When FeGaSi in C2/m is calculated with r²SCAN, the net magnetic moment μ is 0.21 μ_B/atom.

We ran r²SCAN on Nb5CrC3N3 in P3m1 and found that its E_f is -0.69 eV/atom.